Relaxed structures from a DFT study of an O vacancy near the interface of amorphous Al2O3 on bixbyite In2O3(001)

They can include metastable forms and reference structures, such as a clean host or a free molecule. Learned potentials proposed many of the starting structures, and made any amorphous part.

A periodic cell (Al44In48O137, charge +1, net moment 1 μB), relaxed in HSE06:
229
Lattice="10.1571 0 0 0 10.1571 0 0 0 26.5713" pbc="T T T"
O 6.83 1.091 0.002
O 9.391 3.247 0.098
O 6.38 3.856 0.248
O 1.931 4.534 0.172
O 3.943 9.309 0.367
In 2.564 7.724 1.016
In 0.084 4.9 1.129
In 2.707 2.869 1.18
In 5.319 5.403 1.247
In 7.622 7.721 1.182
In 0.141 9.929 1.168
In 7.771 2.64 1.272
In 5.22 0.496 1.375
O 9.192 1.27 2.225
O 4.157 4.02 2.239
O 1.144 6.412 2.182
O 6.306 9.046 2.179
O 3.962 6.752 2.314
O 1.691 9.14 2.447
O 3.574 1.346 2.511
O 6.752 6.312 2.526
O 9.057 8.674 2.494
O 1.332 3.631 2.64
O 8.707 4.129 2.559
O 6.409 1.674 2.715
In 2.617 5.237 3.35
In 7.785 0.098 3.424
In 9.948 2.696 3.744
In 5.484 7.728 3.692
In 0.446 7.755 3.698
In 4.856 2.687 3.8
In 2.621 0.159 4.015
In 7.759 5.225 4.102
O 9.072 6.811 4.831
O 3.975 8.72 4.756
O 8.716 1.27 4.936
O 1.321 1.717 4.854
O 6.404 3.675 4.853
O 3.62 4.138 4.922
O 1.7 6.359 4.903
O 6.747 9.166 4.896
O 1.226 9.121 5.232
O 4.056 1.325 5.273
O 9.18 4.04 5.31
O 6.293 6.432 5.251
In 2.652 7.783 6.236
In 5.2 9.97 6.231
In 0.132 0.503 6.263
In 2.66 2.707 6.259
In 7.75 2.7 6.271
In 5.198 4.899 6.268
In 0.135 5.591 6.261
In 7.729 7.776 6.251
O 6.308 1.366 7.197
O 1.257 4.057 7.232
O 4.08 6.446 7.21
O 9.161 9.122 7.196
O 1.701 1.288 7.601
O 6.781 4.137 7.581
O 8.718 6.371 7.577
O 6.39 8.762 7.644
O 3.626 9.211 7.551
O 9.101 1.735 7.679
O 4.011 3.67 7.683
O 1.322 6.823 7.663
In 7.737 0.174 8.42
In 2.673 5.256 8.453
In 0.488 2.715 8.788
In 5.565 2.721 8.796
In 4.853 7.801 8.767
In 9.944 7.802 8.779
In 2.675 0.181 9.121
In 7.765 5.261 9.115
O 6.414 6.841 9.846
O 6.792 1.308 9.944
O 4.014 1.749 9.942
O 9.12 3.694 9.886
O 1.328 8.778 9.894
O 8.723 9.231 9.944
O 1.71 4.144 10
O 3.634 6.399 9.974
O 6.37 4.083 10.32
O 9.197 6.454 10.342
O 4.087 9.172 10.318
O 1.259 1.385 10.367
In 5.203 0.551 11.32
In 7.798 2.737 11.283
In 0.155 4.91 11.316
In 5.26 5.633 11.291
In 2.687 7.842 11.304
In 7.731 7.812 11.282
In 0.122 10.02 11.303
In 2.684 2.707 11.355
O 4.141 4.066 12.181
O 6.297 9.163 12.223
O 9.191 1.399 12.376
O 1.254 6.453 12.358
O 6.434 1.835 12.617
O 6.818 6.387 12.608
O 9.102 8.795 12.639
O 8.786 4.142 12.653
O 4.042 6.905 12.687
O 1.69 9.22 12.652
O 3.639 1.344 12.849
O 1.391 3.684 12.778
In 7.687 0.163 13.414
In 2.764 5.3 13.402
In 4.952 2.778 13.824
In 0.405 7.777 13.782
In 10.017 2.756 13.919
In 5.532 7.778 13.916
In 7.914 5.339 14.154
In 2.576 0.094 14.261
O 3.977 4.37 14.836
O 8.956 6.999 14.881
O 6.993 8.993 14.859
O 6.762 3.613 15.045
O 4.187 9.106 14.984
O 1.092 1.438 15.075
O 8.707 1.145 15.187
O 5.837 1.316 15.175
O 6.179 6.212 15.26
O 2.159 6.29 15.251
O 9.393 4.176 15.368
O 1.137 8.924 15.415
Al 7.3 2.053 15.765
Al 7.994 8.084 15.913
Al 4.804 0.223 16.041
Al 0.005 0.186 16.07
Al 5.992 4.753 16.179
O 3.374 1.224 16.271
Al 3.128 4.985 16.295
O 1.683 3.913 16.44
Al 1.754 7.352 16.641
Al 1.936 2.119 16.731
Al 0.126 4.799 16.737
O 9.148 9.057 16.885
O 4.665 4.105 17.156
O 0.222 6.525 17.232
O 7.035 7.658 17.339
O 7.447 4.899 17.351
O 0.647 1.09 17.507
O 7.378 2.117 17.537
O 5.664 10.031 17.513
O 3.086 6.257 17.586
O 1.471 8.57 17.966
Al 9.871 8.098 18.287
Al 8.034 3.548 18.383
O 9.81 3.99 18.355
Al 7.437 6.323 18.356
Al 5.894 8.485 18.446
O 2.454 2.796 18.508
Al 4.17 3.227 18.58
Al 6.596 0.894 18.677
O 4.235 8.225 18.933
Al 0.769 0.663 19.224
Al 3.857 6.411 19.284
O 5.958 6.482 19.259
Al 2.618 8.734 19.266
O 5.066 1.855 19.387
Al 1.111 3.56 19.437
O 8.768 6.939 19.378
O 6.876 9.458 19.538
O 9.766 9.474 19.585
O 2.466 0.256 19.748
O 6.945 3.92 19.711
O 4.228 4.561 19.718
O 7.787 1.474 20.032
O 0.297 2.128 20.123
O 2.242 7.227 20.066
O 1.837 4.693 20.599
Al 5.907 5.264 20.624
Al 8.273 9.803 20.632
Al 3.94 0.98 20.75
Al 6.459 2.543 20.851
O 4.389 6.328 21.205
Al 8.503 6.776 21.172
Al 9.206 2.221 21.436
Al 1.6 6.311 21.396
O 3.075 2.371 21.542
Al 3.578 4.164 21.467
O 5.579 1.16 21.669
O 7.298 5.649 21.722
O 5.416 3.894 21.794
O 7.87 8.345 21.755
O 3.729 9.461 21.759
O 10.027 6.171 21.864
O 9.176 0.515 21.983
O 7.721 2.886 22.094
Al 4.02 7.701 22.234
O 0.11 3.38 22.39
O 2.348 7.321 22.708
Al 1.768 2.811 22.895
O 1.462 0.977 23.046
O 2.708 4.416 23.036
Al 2.905 0 23.144
Al 6.845 4.079 23.066
Al 10.01 5.001 23.243
Al 6.993 8.189 23.337
Al 5.835 1.1 23.388
Al 10.081 0.16 23.451
O 5.28 7.623 23.502
O 4.233 0.79 24.021
O 0.119 8.673 23.989
O 6.91 9.91 23.985
O 6.191 2.624 24.183
O 6.266 5.257 24.21
O 8.654 4.388 24.276
O 0.823 5.926 24.419
O 8.069 7.23 24.356
Al 1.78 7.624 24.472
O 1.244 3.196 24.618
O 2.618 9.261 24.6
O 9.222 1.213 24.688
Al 4.887 6.2 24.872
Al 9.692 2.942 25.017
Al 2.352 4.824 24.99
O 3.175 6.648 25.208
Al 7.58 5.752 25.297
Al 7.843 0.294 25.429
O 4.169 4.458 25.39
Al 9.515 7.745 25.387
Al 3.637 0.178 25.59
Al 5.273 3.109 25.626
O 0.974 7.923 26.23
O 6.079 6.627 26.259
O 8.599 9.085 26.289
O 4.087 1.825 26.363
O 8.815 6.313 26.564

A periodic cell (Al44In48O137), relaxed in HSE06:
229
Lattice="10.1571 0 0 0 10.1571 0 0 0 26.5713" pbc="T T T"
O 6.691 4.126 0.075
O 3.671 9.662 0.291
In 0.135 4.938 0.98
In 2.525 7.954 0.994
In 2.839 2.951 1.137
In 5.3 5.511 1.129
In 0.196 0.033 1.205
In 5.226 0.605 1.213
In 7.867 2.733 1.169
In 7.631 7.808 1.159
O 1.161 6.474 2.1
O 6.254 9.15 2.112
O 4.218 4.145 2.225
O 3.943 6.89 2.222
O 9.16 1.422 2.323
O 3.591 1.442 2.494
O 8.762 4.244 2.465
O 6.731 6.401 2.48
O 9.051 8.815 2.47
O 1.658 9.231 2.492
O 6.398 1.797 2.609
O 1.387 3.725 2.556
In 2.626 5.342 3.294
In 7.737 0.224 3.387
In 0.42 7.829 3.639
In 5.461 7.822 3.623
In 9.975 2.824 3.708
In 4.871 2.758 3.755
In 2.626 0.25 4.002
In 7.747 5.297 4.02
O 3.962 8.79 4.738
O 1.312 1.81 4.828
O 6.407 3.752 4.823
O 9.055 6.885 4.79
O 3.613 4.217 4.888
O 1.681 6.44 4.855
O 6.723 9.247 4.853
O 8.688 1.344 4.956
O 6.274 6.507 5.202
O 1.212 9.201 5.226
O 4.056 1.405 5.256
O 9.165 4.125 5.258
In 0.105 0.575 6.232
In 2.65 2.785 6.229
In 7.738 2.769 6.245
In 5.187 4.974 6.227
In 0.116 5.668 6.219
In 7.705 7.843 6.202
In 2.627 7.857 6.204
In 5.183 10.03 6.206
O 6.287 1.426 7.186
O 1.23 4.126 7.206
O 4.055 6.508 7.189
O 9.132 9.184 7.175
O 3.606 9.272 7.535
O 1.683 1.359 7.578
O 6.758 4.196 7.56
O 8.689 6.429 7.551
O 1.296 6.886 7.63
O 6.367 8.812 7.618
O 9.077 1.802 7.678
O 3.994 3.738 7.662
In 7.714 0.231 8.398
In 2.644 5.316 8.428
In 4.826 7.854 8.745
In 0.468 2.776 8.769
In 5.537 2.77 8.775
In 9.908 7.854 8.75
In 2.64 0.229 9.098
In 7.742 5.307 9.096
O 6.377 6.879 9.838
O 6.759 1.349 9.935
O 3.985 1.793 9.928
O 9.092 3.739 9.889
O 1.295 8.817 9.867
O 8.683 9.272 9.927
O 1.681 4.2 9.984
O 3.601 6.448 9.962
O 1.223 1.431 10.348
O 6.344 4.125 10.306
O 9.168 6.498 10.331
O 4.052 9.211 10.302
In 5.166 0.582 11.309
In 2.651 2.749 11.34
In 7.765 2.769 11.279
In 0.12 4.953 11.317
In 5.219 5.663 11.282
In 7.684 7.846 11.271
In 2.652 7.879 11.299
In 0.085 10.058 11.282
O 4.108 4.099 12.173
O 6.25 9.19 12.223
O 9.154 1.427 12.382
O 1.213 6.485 12.4
O 6.4 1.857 12.613
O 6.772 6.417 12.621
O 9.047 8.824 12.612
O 1.655 9.261 12.601
O 8.743 4.175 12.66
O 3.996 6.918 12.692
O 3.584 1.366 12.836
O 1.343 3.72 12.755
In 7.643 0.168 13.419
In 2.724 5.319 13.427
In 4.91 2.771 13.822
In 0.338 7.839 13.78
In 9.985 2.787 13.919
In 5.484 7.775 13.937
In 7.861 5.346 14.169
In 2.492 0.133 14.261
O 3.838 4.249 14.823
O 8.925 6.993 14.895
O 6.968 8.962 14.865
O 4.124 9.122 14.949
O 1.049 1.546 15.131
O 6.727 3.595 15.064
O 8.651 1.134 15.191
O 5.781 1.288 15.168
O 6.097 6.145 15.287
O 2.228 6.283 15.347
O 0.973 9.116 15.278
O 9.348 4.163 15.393
Al 7.239 2.026 15.766
Al 7.983 8.082 15.937
Al 4.74 0.202 16.044
Al 10.091 0.23 16.081
O 3.324 1.204 16.326
Al 6.043 4.712 16.271
Al 3.129 4.875 16.322
O 1.634 3.892 16.505
Al 1.882 2.103 16.774
Al 0.052 4.706 16.811
Al 1.78 7.087 16.852
O 9.118 9.053 16.922
O 4.664 4.036 17.171
O 0.169 6.43 17.291
O 7.496 4.829 17.41
O 7.043 7.581 17.351
O 7.309 2.076 17.525
O 5.633 9.941 17.482
O 0.599 1.078 17.572
O 3.051 6.069 17.704
O 1.47 8.472 17.936
Al 9.842 8.108 18.31
Al 7.461 6.268 18.405
Al 5.867 8.407 18.436
Al 8.032 3.421 18.463
O 9.807 3.908 18.454
O 2.415 2.782 18.575
Al 4.151 3.16 18.618
Al 6.521 0.832 18.67
O 4.201 8.126 18.916
O 5.931 6.395 19.238
Al 0.76 0.687 19.312
O 4.985 1.728 19.337
Al 3.858 6.318 19.349
Al 2.595 8.676 19.271
O 8.771 6.931 19.423
O 6.828 9.387 19.538
Al 1.135 3.542 19.569
O 9.767 9.473 19.608
O 6.908 3.863 19.722
O 2.446 0.192 19.758
O 4.212 4.464 19.789
O 7.731 1.421 19.94
O 2.2 7.148 20.061
O 0.325 2.137 20.303
Al 5.895 5.183 20.624
Al 8.232 9.83 20.614
Al 4.02 0.918 20.746
O 1.877 4.607 20.84
Al 6.621 2.515 20.927
O 4.405 6.256 21.224
Al 8.511 6.754 21.231
Al 1.556 6.289 21.432
O 3.153 2.262 21.591
Al 3.638 4.02 21.622
O 5.679 1.15 21.681
O 7.253 5.662 21.699
O 3.854 9.377 21.672
Al 9.467 2.208 21.797
O 5.495 3.839 21.831
O 7.898 8.351 21.762
O 10.004 6.036 21.901
O 9.123 0.479 22.021
O 7.931 2.984 22.059
Al 4.079 7.649 22.197
O 1.473 0.693 22.741
O 2.387 7.309 22.663
O 0.383 3.176 22.893
Al 6.989 4.202 23.071
Al 2.948 9.965 23.058
Al 2.054 2.445 23.164
Al 7.024 8.262 23.341
Al 5.784 1.142 23.43
O 2.971 4.031 23.397
Al 10.024 4.872 23.373
Al 10.143 10.084 23.362
O 5.315 7.703 23.47
O 4.122 0.857 23.907
O 0.128 8.444 23.898
O 6.888 9.962 23.998
O 6.233 2.672 24.146
O 8.476 4.651 24.115
O 6.127 5.271 24.218
O 1.046 5.729 24.328
O 8 7.273 24.388
Al 1.782 7.598 24.438
O 2.58 9.239 24.555
O 9.416 0.918 24.694
Al 5.006 6.46 24.868
O 1.925 1.854 25.001
Al 2.626 4.97 25.009
O 3.27 6.702 25.078
Al 7.553 5.702 25.309
Al 7.897 0.264 25.409
Al 9.483 7.722 25.403
Al 3.259 0.582 25.493
Al 5.446 3.337 25.578
Al 0.327 1.895 25.755
O 4.305 4.677 25.801
O 1.006 7.752 26.133
O 4.314 2.031 26.338
O 6.12 6.833 26.254
O 8.583 9.04 26.273
O 9.579 3.133 26.539
O 1.852 4.305 26.475
O 8.844 6.295 26.534
O 6.984 1.152 26.562

A periodic cell (Al88In96O275, charge +2), relaxed in HSE06:
459
Lattice="10.1571 10.1571 0 -10.1571 10.1571 0 0 0 26.5713" pbc="T T T"
O -1.364 6.265 0.049
O 1.593 11.295 0.048
O -0.589 13.375 0.001
O -3.615 14.308 0.034
O -0.636 3.202 0.128
O -3.515 4.013 0.144
O -5.965 9.053 0.124
O 1.974 14.659 0.153
O 1.917 4.557 0.269
O 3.85 9.425 0.373
In -7.547 7.748 1.016
In 2.641 7.768 1.008
In 7.56 7.716 1.111
In 0.2 9.799 1.113
In -4.955 10.752 1.08
In -2.325 12.857 1.092
In 0.108 15.086 1.05
In 0.034 19.791 1.133
In 2.848 2.932 1.194
In 0.081 4.905 1.21
In -2.533 7.751 1.192
In 2.711 12.949 1.23
In -2.288 2.615 1.264
In -4.79 5.38 1.28
In 5.362 5.46 1.282
In 5.229 10.658 1.331
O -0.843 1.143 2.105
O -3.884 9.121 2.093
O 6.317 9.066 2.147
O -0.876 11.387 2.072
O 1.181 16.579 2.143
O 1.176 6.418 2.204
O 4.22 14.152 2.236
O -6.175 6.749 2.311
O -5.919 14.248 2.293
O 3.989 6.792 2.354
O -8.451 9.192 2.354
O -6.547 11.457 2.433
O -3.37 6.326 2.528
O -1.102 8.663 2.511
O 1.7 9.152 2.467
O -3.71 11.901 2.548
O -1.428 14.277 2.47
O -3.373 16.493 2.539
O -1.14 18.718 2.528
O -1.414 4.076 2.585
O 3.644 11.487 2.588
O 1.361 13.801 2.636
O 1.4 3.608 2.662
O 6.487 11.835 2.666
In -2.391 10.307 3.295
In 2.655 15.377 3.333
In 2.652 5.255 3.379
In 7.813 10.232 3.391
In -0.147 2.662 3.734
In 5.512 7.742 3.705
In -4.644 7.777 3.65
In 0.465 7.765 3.703
In -5.23 12.809 3.748
In -0.195 12.821 3.661
In 0.466 17.865 3.699
In 4.899 12.814 3.807
In -7.5 10.314 3.964
In 2.646 10.304 4.033
In -2.378 5.219 4.112
In -2.365 15.361 4.064
O -6.178 8.715 4.723
O 1.363 1.684 4.842
O -1.062 6.795 4.822
O 4 8.719 4.778
O -3.39 9.187 4.833
O -1.435 11.428 4.843
O 1.331 11.87 4.832
O -3.72 13.822 4.822
O 6.434 13.822 4.84
O -1.061 16.937 4.834
O 3.656 4.113 4.915
O 1.719 6.359 4.92
O 6.776 9.165 4.882
O 8.758 11.42 4.87
O 3.648 14.281 4.911
O 1.725 16.493 4.881
O -3.855 6.438 5.227
O 6.32 6.418 5.243
O -8.913 9.1 5.17
O 1.247 9.113 5.244
O -6.061 11.475 5.219
O -0.947 4.022 5.3
O 4.082 11.481 5.309
O -0.948 14.176 5.25
In 0.161 0.476 6.238
In -7.486 7.771 6.213
In -2.415 7.786 6.212
In 7.745 7.754 6.243
In -4.936 9.963 6.197
In 5.218 9.959 6.239
In 0.133 10.663 6.225
In -7.46 12.85 6.24
In -2.385 12.847 6.228
In 2.67 12.857 6.249
In 0.146 15.72 6.247
In -2.378 2.69 6.253
In 0.15 5.581 6.263
In 2.667 7.777 6.25
In -4.937 15.043 6.25
In 5.213 15.056 6.253
O 1.281 4.041 7.211
O -6.067 6.439 7.196
O 4.098 6.432 7.204
O -0.991 9.125 7.169
O -3.831 11.515 7.168
O 6.343 11.513 7.183
O 1.266 14.202 7.225
O -0.974 19.263 7.173
O -6.519 9.206 7.522
O -1.032 1.711 7.64
O -3.364 4.126 7.56
O -1.436 6.372 7.557
O 6.407 8.748 7.635
O -3.759 8.755 7.609
O 3.641 9.202 7.561
O -8.434 11.429 7.575
O 1.705 11.437 7.59
O -1.046 11.889 7.635
O -3.354 14.278 7.558
O -1.423 16.508 7.57
O 1.334 16.97 7.636
O 1.331 6.812 7.669
O -6.125 13.813 7.672
O 4.022 13.824 7.674
In 2.689 5.241 8.444
In -2.413 10.327 8.397
In 7.756 10.319 8.409
In 2.681 15.403 8.446
In -5.295 7.796 8.748
In 0.5 2.703 8.764
In -0.213 7.798 8.766
In 4.862 7.791 8.766
In -4.576 12.864 8.78
In 0.494 12.858 8.778
In 5.571 12.866 8.781
In -0.201 17.937 8.769
In -2.393 5.256 9.095
In -7.472 10.323 9.104
In 2.675 10.332 9.117
In -2.385 15.4 9.105
O -3.743 6.834 9.829
O 6.42 6.826 9.837
O -1.042 3.674 9.855
O 1.325 8.774 9.89
O -1.433 9.226 9.923
O 8.731 9.211 9.928
O -3.357 11.454 9.93
O 6.794 11.45 9.932
O -6.137 11.893 9.923
O 4.017 11.899 9.94
O -1.031 13.83 9.881
O 1.336 18.918 9.879
O 1.71 4.13 9.978
O 3.638 6.392 9.966
O 1.715 14.29 9.995
O 3.639 16.546 9.962
O 1.259 1.367 10.342
O -3.793 4.074 10.302
O -0.967 6.445 10.323
O -6.064 9.159 10.301
O 4.084 9.164 10.318
O -3.781 14.23 10.305
O -0.955 16.594 10.335
O 1.258 11.535 10.363
In -2.371 2.723 11.271
In 2.682 2.692 11.335
In 0.139 4.893 11.289
In -4.901 5.62 11.281
In 5.257 5.62 11.282
In -7.468 7.828 11.296
In -2.43 7.811 11.268
In 2.682 7.836 11.298
In 7.73 7.794 11.275
In 0.119 10.014 11.301
In -4.954 10.703 11.312
In 5.2 10.696 11.319
In -2.36 12.885 11.283
In 0.158 15.051 11.316
In 0.125 20.161 11.291
In 2.685 12.854 11.358
O 6.293 9.145 12.212
O -3.861 9.161 12.219
O -6.023 14.212 12.156
O 4.144 14.21 12.195
O 1.236 6.446 12.329
O -0.978 1.379 12.357
O -0.969 11.55 12.382
O 1.255 16.594 12.355
O -1.4 4.131 12.621
O -3.348 6.385 12.588
O -1.063 8.792 12.623
O -8.473 9.201 12.639
O -3.731 11.993 12.613
O 6.426 11.969 12.622
O -3.35 16.531 12.604
O -1.057 18.935 12.628
O 1.36 3.666 12.735
O -6.117 6.893 12.679
O 4.029 6.891 12.678
O 1.684 9.211 12.66
O -1.375 14.292 12.654
O -6.523 11.485 12.827
O 1.392 13.828 12.786
O 3.624 11.487 12.857
In 2.73 5.288 13.365
In -2.477 10.317 13.421
In 7.682 10.297 13.407
In 2.771 15.446 13.409
In 0.398 7.77 13.771
In -5.228 12.93 13.824
In 4.94 12.901 13.843
In 0.392 17.91 13.779
In -0.165 2.743 13.891
In -4.622 7.77 13.908
In 5.509 7.769 13.916
In -0.148 12.906 13.93
In -2.271 5.329 14.136
In -7.582 10.233 14.244
In -2.262 15.486 14.152
In 2.558 10.241 14.285
O 3.836 4.29 14.797
O -1.22 7.001 14.848
O -3.166 8.987 14.864
O 6.973 8.981 14.855
O 3.996 14.527 14.863
O -1.229 17.151 14.88
O 1.069 1.414 15.036
O -3.435 3.575 15.048
O -5.971 9.087 14.973
O 4.159 9.076 14.992
O 1.071 11.591 15.104
O -3.415 13.778 15.071
O -3.989 6.195 15.241
O 2.108 6.293 15.229
O -1.468 11.307 15.201
O 8.68 11.292 15.18
O 5.793 11.424 15.218
O -4.329 11.467 15.165
O 2.141 16.426 15.243
O -0.815 4.175 15.31
O 6.136 6.195 15.254
O 1.098 8.915 15.432
O -0.773 14.332 15.372
O 1.131 19.061 15.403
Al -2.879 12.209 15.778
Al 7.259 12.172 15.772
Al -2.151 8.079 15.916
Al 7.966 8.078 15.923
Al -0.013 0.175 16.045
Al -5.352 10.361 16.029
Al -0.016 10.35 16.099
Al 4.765 10.322 16.093
Al -4.217 4.736 16.157
O -6.798 11.356 16.228
Al -4.134 14.931 16.231
Al 3.042 4.953 16.259
O 3.338 11.342 16.287
Al 3.115 15.142 16.308
O 1.593 3.884 16.406
O 1.678 14.061 16.459
Al 1.645 7.33 16.633
Al 1.747 17.512 16.625
Al 1.917 2.1 16.679
Al 0.043 4.796 16.695
Al 0.12 14.951 16.74
Al 1.927 12.266 16.762
O -1.03 9.072 16.912
O -1.019 19.21 16.871
O -5.522 14.28 17.105
O 0.096 6.524 17.199
O 4.636 14.272 17.195
O 0.221 16.679 17.222
O -2.757 4.881 17.334
O -3.105 7.645 17.342
O 7.026 7.649 17.354
O -2.699 15.075 17.389
O 0.636 1.083 17.473
O -4.486 10.027 17.505
O 7.314 12.223 17.548
O 2.837 6.145 17.61
O 5.542 9.931 17.605
O 0.63 11.252 17.551
O -2.817 12.284 17.55
O 3.096 16.446 17.566
O 1.429 8.517 18.002
O 1.466 18.742 17.951
O -0.425 3.967 18.287
Al -0.334 8.105 18.331
Al -0.278 18.287 18.283
O 2.458 2.778 18.438
Al -2.197 3.522 18.364
Al -2.719 6.3 18.359
Al -4.255 8.477 18.442
Al -2.134 13.693 18.409
O -0.356 14.135 18.364
Al -2.611 16.516 18.38
O 2.442 12.961 18.543
Al -5.986 13.368 18.526
Al 5.834 8.337 18.578
Al 4.149 13.433 18.64
Al -3.596 11.046 18.705
Al 6.521 10.996 18.694
O -5.926 8.268 18.923
O 4.132 7.995 18.981
O -4.227 6.484 19.221
Al -7.548 8.761 19.247
Al -9.403 10.844 19.197
Al 1.078 3.583 19.29
Al -6.271 6.465 19.265
Al 2.58 8.712 19.308
Al 0.738 10.834 19.278
Al 3.327 6.216 19.36
O 6.214 6.633 19.44
O -1.402 6.923 19.418
O -5.142 12 19.394
O 5.036 12.033 19.42
O -1.277 17.127 19.398
Al 1.082 13.702 19.456
O 4.281 4.574 19.632
O -3.31 9.437 19.566
O 6.828 9.444 19.582
O -0.429 9.498 19.62
O -0.41 19.668 19.566
O -3.265 3.925 19.703
O -7.715 10.438 19.747
O -3.222 14.088 19.719
O 2.453 10.409 19.753
O 4.177 14.8 19.771
O -2.443 11.615 20.045
O 2.26 17.379 20.029
O 0.29 2.169 20.061
O 7.755 11.622 20.051
O 1.887 4.863 20.212
O 2.067 7.326 20.248
O 0.268 12.302 20.206
Al 8.259 9.812 20.637
O 1.786 14.828 20.628
Al -4.264 15.456 20.57
Al -4.256 5.326 20.65
Al -1.921 9.839 20.658
Al -6.242 11.172 20.773
Al 3.902 11.153 20.771
Al -3.687 12.731 20.892
Al 6.413 12.709 20.863
O 4.209 6.245 21.209
Al -1.588 6.75 21.228
Al -1.732 16.958 21.172
O -5.643 6.487 21.27
Al 1.459 16.448 21.272
Al -1.001 2.235 21.362
Al 3.628 4.252 21.391
O 3.058 12.574 21.523
Al 3.571 14.345 21.506
Al 1.658 6.197 21.578
Al -0.891 12.435 21.611
O -7.098 12.612 21.59
O -2.838 5.645 21.719
O -4.616 11.365 21.732
O 5.51 11.361 21.722
O -2.263 8.332 21.796
O 7.848 8.383 21.784
O 3.729 9.495 21.79
O -6.527 9.562 21.81
O -4.761 14.091 21.762
O 5.398 14.097 21.798
O -2.941 15.85 21.754
O -0.221 16.3 21.855
O -0.097 6.115 21.981
O -1.029 10.698 22.049
O 9.242 10.696 21.959
O -2.465 2.895 22.075
O -2.419 13.114 22.096
Al 3.959 7.719 22.185
Al -6.265 7.789 22.243
O 0.043 3.379 22.291
O 2.373 4.703 22.649
O 0.161 13.574 22.57
O 2.261 17.322 22.591
Al 1.691 2.93 22.779
O 2.364 7.371 22.84
O 1.461 11.097 22.933
Al 1.827 12.947 22.903
Al -3.3 4.118 23.035
Al -3.272 14.395 23.067
O 2.78 14.57 23.108
Al 2.93 10.175 23.208
Al 6.921 8.246 23.349
Al -7.2 10.32 23.28
O -8.649 11.275 23.252
Al -0.319 15.192 23.326
Al -0.037 4.946 23.368
Al -3.091 8.215 23.386
Al -0.02 10.233 23.421
Al -4.257 11.305 23.448
Al -0.051 0.209 23.451
O 5.191 7.691 23.477
Al 5.707 11.306 23.454
O -4.974 7.913 23.721
O 0.086 8.595 23.986
O -3.123 9.943 23.999
O 6.837 9.969 23.987
O 0.13 18.873 23.982
O -3.914 5.338 24.132
O 4.099 11.094 24.143
O -4.03 12.882 24.125
O -1.791 14.809 24.139
O -5.716 10.66 24.194
O 6.214 12.824 24.177
O -4.099 15.486 24.215
O -1.527 4.388 24.302
O -7.434 8.955 24.32
Al 1.695 17.662 24.272
O -2.136 7.189 24.432
O -2.233 17.481 24.434
O 1.096 3.571 24.464
Al 1.734 7.774 24.518
O 0.5 16.301 24.501
O 0.724 6.107 24.614
O -0.92 1.244 24.692
O 2.496 9.376 24.664
O 1.666 13.145 24.685
O -0.644 11.175 24.839
Al 4.778 6.363 24.868
Al -0.529 2.983 25.018
Al -5.289 6.035 24.951
Al -5.823 9.044 24.982
Al 2.571 14.759 25.027
O 3.127 16.658 25.081
O 3.973 4.591 25.178
Al 2.226 5.045 25.195
Al -2.714 15.876 25.31
Al -0.651 17.794 25.303
Al -2.636 5.663 25.379
O 3.076 6.818 25.426
Al -0.632 7.619 25.406
Al -2.158 10.425 25.436
Al 7.824 10.486 25.389
Al -4.89 13.56 25.499
O 4.315 14.545 25.532
Al 0.455 12.353 25.661
Al 5.465 13.183 25.735
Al 3.218 10.605 25.79
O -4.151 6.617 26.267
O 5.95 6.751 26.287
O -1.55 9.02 26.312
O 8.586 9.132 26.277
O 0.89 8.113 26.386
O 0.918 18.291 26.353
O -3.178 11.286 26.498
O 6.841 11.393 26.496
O 4.237 12.069 26.51
O -5.805 12.388 26.511
O -1.39 16.482 26.566
